When FeB2 (P6/mmm) is calculated with PBEsol, the density of states within about 0.2 eV of the Fermi energy is 0.691 states/eV per atom, the average vF is 3.192 10⁵ m/s, the spin polarization near the Fermi level is -50.80 %, the GH is 142.1 GPa, the VRH Young's modulus is 369.6 GPa and the elastic stiffness c11 is 582.2 GPa. We ran r2SCAN on tetragonal AgRu8 (I4/mmm, tetragonal) and found that its density of states within about 0.2 eV of the Fermi energy is 0.886 states/eV per atom, its spin polarization near the Fermi level is -1.50 % and its largest local spin magnetic moment μ_spin is 0.895 Bohr magnetons. When cubic AuHf3N (Pm-3m, cubic) (biaxial ε∥ = +1%, (110) plane) is calculated with rev-vdW-DF2, the density of states within about 0.2 eV of the Fermi energy is 0.542 states/eV per atom. We ran HSEsol on cubic MgPt2Ta (Fm-3m, cubic) and found that its density of states within about 0.2 eV of the Fermi energy is 0.521 states/eV per atom and its average vF is 6.213 10⁵ m/s. When LiAg2 (Fd-3m) is calculated with r2SCAN, the density of states within about 0.2 eV of the Fermi energy is 0.307 states/eV per atom. We ran PBEsol on tetragonal Co2Mn4SiSn (P-4m2, tetragonal) (constrained to the Mn4Co2SiGe lattice) and found that its density of states within about 0.2 eV of the Fermi energy is 0.724 states/eV per atom, its spin polarization near the Fermi level is 92.08 % and its largest local spin magnetic moment μ_spin is 2.791 Bohr magnetons. When orthorhombic FeNb8 (Fmmm, orthorhombic) (4 GPa) is calculated with HSE06, the density of states within about 0.2 eV of the Fermi energy is 0.794 states/eV per atom. We ran HSE06 on tetragonal Cd3PbS3Se (P4/mmm, tetragonal) (constrained to the Cd3HgS3Se lattice) and found that its density of states within about 0.2 eV of the Fermi energy is 0.082 states/eV per atom.